Simulation summary

Within r2SCAN+rVV10, C22H40N4 (space group P-1) is found to have a mean Bader basin volume (C) of 8.6 Å³, a mean Bader basin volume (H) of 6.5 Å³ and a mean Bader basin volume (N) of 14.3 Å³.
Within r2SCAN, AmCmZr2O7 (space group Imma) is found to have a nearest neighbours (Zr–O) of 2.09 Å, a nearest neighbours (Am–O) of 2.30 Å and a nearest neighbours (Cm–O) of 2.32 Å.
Ca(OH)I (space group C2/m) was studied in r2SCAN+rVV10 shifted to the HSE06 gap, where its onset of direct absorption at 1 per μm equals 5.18 eV, its calculated onset above band gap equals 0.24 eV, its onset of direct absorption at 10 per μm equals 5.90 eV, its direct absorption at 589 nm equals 0.00 per μm and its efficiency of an ideal solar cell 0.5 μm thick by direct absorption equals 0.0 %.
Cu2ZnSiSe2S2 (space group Fmm2) was studied in HSE06, where its calculated band gap equals 1.99 eV.